Compound & Space group & Case & Method & Remark & Result \\
\hline
titanium carbide (TiC) & Fm-3m & diffusion of interstitial O, stable configuration: substitutional O on the C sublattice plus the ejected C atom & PBEsol + harmonic transition-state theory on rescaled r2SCAN geometries and vibrations & not checked against measurements; a lower path may have been missed; most of the impurity would be trapped at vacancies, so a measured diffusivity would be lower & log10 of the diffusivity in m²/s (100 °C) -65.6; log10 of the diffusivity in m²/s (400 °C) -39.8; log10 of the diffusivity in m²/s (800 °C) -27.9; activation energy of diffusion (Arrhenius slope at 400 °C) 4.29 eV; log10 of the diffusion prefactor D0 in m²/s (400 °C) -7.7 \\
palladium (Pd) & Fm-3m & diffusion of interstitial P & r2SCAN+rVV10 + harmonic transition-state theory on rescaled r2SCAN geometries and vibrations & not checked against measurements; run without spin, though r2SCAN would give the crystal moments & log10 of the diffusivity in m²/s (100 °C) -24.6; log10 of the diffusivity in m²/s (400 °C) -16.2; log10 of the diffusivity in m²/s (800 °C) -12.2; activation energy of diffusion (Arrhenius slope at 400 °C) 1.41 eV; log10 of the diffusion prefactor D0 in m²/s (400 °C) -5.6 \\
trimolybdenum silicide (Mo3Si) & Pm-3n & diffusion of interstitial He & RPBE + harmonic transition-state theory on rescaled r2SCAN geometries and vibrations & not checked against measurements; most of the impurity would be trapped at vacancies, so a measured diffusivity would be lower & log10 of the diffusivity in m²/s (100 °C) -9.9; log10 of the diffusivity in m²/s (400 °C) -8.4; log10 of the diffusivity in m²/s (800 °C) -7.8; activation energy of diffusion (Arrhenius slope at 400 °C) 0.24 eV; log10 of the diffusion prefactor D0 in m²/s (400 °C) -6.6 \\
purple plague (AuAl2) & Fm-3m & diffusion of interstitial Ar, path involves Al kick-out, forming Ar_Al & r2SCAN + harmonic transition-state theory & not checked against measurements; one saddle of the network is mostly a move of host atoms, with an assumed prefactor; most of the impurity would be trapped at vacancies, so a measured diffusivity would be lower & log10 of the diffusivity in m²/s (100 °C) -10.7; log10 of the diffusivity in m²/s (400 °C) -8.5; log10 of the diffusivity in m²/s (800 °C) -7.5; activation energy of diffusion (Arrhenius slope at 400 °C) 0.35 eV; log10 of the diffusion prefactor D0 in m²/s (400 °C) -5.9 \\
additional Cl atom in a-TiSi & - & ensemble average over cells, tunneling effects ignored & PBEsol + harmonic transition-state theory on rescaled r2SCAN geometries and vibrations & not checked against measurements; a site's energy may be too low, if the glass itself settled; a most stable site has a host atom moved to another place, and a lower one may have been missed; one hop may have a higher saddle; a saddle's energy may be too low, if the glass itself settled; an unconverged hop may be higher; for H in metallic glasses such barriers are mostly above the measured ones; a learned potential made the glass; may be off by several orders of magnitude & log10 of the diffusivity in m²/s (25 °C) -52.8; log10 of the diffusivity in m²/s (100 °C) -43.6; log10 of the diffusivity in m²/s (400 °C) -27.3 \\
additional N atom in a-Ru50Ta50 & - & ensemble average over cells, tunneling effects ignored & r2SCAN + harmonic transition-state theory & not checked against measurements; a most stable site has a host atom moved to another place, and a lower one may have been missed; for H in metallic glasses such barriers are mostly above the measured ones; a learned potential made the glass; may be off by several orders of magnitude & log10 of the diffusivity in m²/s (25 °C) -37.3 \\
VN & P-6m2 & F migration by the interstitial mechanism, on the way F takes a site of N and pushes that atom out, in the slowest direction, nearly isotropic & r2SCAN + harmonic transition-state theory & not checked against measurements; a lower path may have been missed; most of the impurity would be trapped at vacancies, so a measured diffusivity would be lower & log10 of the diffusivity in m²/s (100 °C) -60.0; log10 of the diffusivity in m²/s (400 °C) -35.8; log10 of the diffusivity in m²/s (800 °C) -24.5; activation energy of diffusion (Arrhenius slope at 400 °C) 4.04 eV; log10 of the diffusion prefactor D0 in m²/s (400 °C) -5.5 \\
niobium trialuminide (NbAl3) & I4/mmm & diffusion of interstitial Cl, [001] direction, where diffusivity is lowest & r2SCAN + harmonic transition-state theory & not checked against measurements; most of the impurity would be trapped at vacancies, so a measured diffusivity would be lower & log10 of the diffusivity in m²/s (100 °C) -21.8; log10 of the diffusivity in m²/s (400 °C) -15.1; log10 of the diffusivity in m²/s (800 °C) -12.0; activation energy of diffusion (Arrhenius slope at 400 °C) 1.11 eV; log10 of the diffusion prefactor D0 in m²/s (400 °C) -6.8 \\